First-principles data

## HfN (hafnium nitride) (Fm-3m), Si solute, rich limits from the elemental reference phases or the onset of spontaneous vacancy formation, neglecting secondary compound phases
RPBE on r2SCAN geometries results
remark: not checked against measurements
Hf-rich equilibrium activation enthalpy of interstitial diffusion, with its most stable site as the zero of energy: 7.50 eV
N-rich equilibrium activation enthalpy of interstitial diffusion, with its most stable site as the zero of energy: 6.73 eV

## MoSi2 (molybdenum disilicide) (I4/mmm), W solute, rich limits from the elemental reference phases or the onset of spontaneous vacancy formation, neglecting secondary compound phases
optB86b-vdW on r2SCAN geometries results
remark: not checked against measurements; may not be converged with the cell's size; this route is in doubt
Mo-rich equilibrium activation enthalpy of interstitial diffusion, with its most stable site as the zero of energy: 8.42 eV
Si-rich equilibrium activation enthalpy of interstitial diffusion, with its most stable site as the zero of energy: 9.80 eV

## TaSi2 (P6222), dissolved Cu, rich limits set by the pure elements or spontaneous vacancies, ignoring other compounds
optB86b-vdW on r2SCAN geometries results
remark: not checked against measurements
Ta-rich equilibrium activation enthalpy of interstitial diffusion, with its most stable site as the zero of energy: 4.00 eV
Si-rich equilibrium activation enthalpy of interstitial diffusion, with its most stable site as the zero of energy: 3.32 eV

## TaC (tantalum carbide) (Fm-3m), Cu solute, rich limits from the elemental reference phases or the onset of spontaneous vacancy formation, neglecting secondary compound phases
r2SCAN results
remark: not checked against measurements
Ta-rich equilibrium activation enthalpy of interstitial diffusion, with its most stable site as the zero of energy: 5.95 eV
C-rich equilibrium activation enthalpy of interstitial diffusion, with its most stable site as the zero of energy: 6.27 eV

## NiSi (nickel monosilicide) (Pnma), Au solute, rich limits from the elemental reference phases or the onset of spontaneous vacancy formation, neglecting secondary compound phases
PBEsol on r2SCAN geometries results
remark: not checked against measurements
Ni-rich equilibrium activation enthalpy of interstitial diffusion, with its most stable site as the zero of energy: 4.03 eV
Si-rich equilibrium activation enthalpy of interstitial diffusion, with its most stable site as the zero of energy: 4.05 eV